Within DFT-PBEsol, the (100) surface plane of monoclinic Pb4SnSe5 (C2/m, No. 12) (6.2 Å thick film) is found to have an electron affinity of 4.00 eV.
The (010) surface of In3BAs2Sb2 (Cm) (10.5 Å film) was studied in DFT-PBEsol, where its electron affinity equals 4.11 eV.
Within HSE06+D3, a sheet of AuInTe2 (Pccm) (1 layer) is found to have an electron affinity of 3.64 eV.
Within r2SCAN+rVV10+SOC, the (010) surface of K2PbSeTe (P21/m) (13.5 Å film) is found to have an electron affinity of 2.65 eV.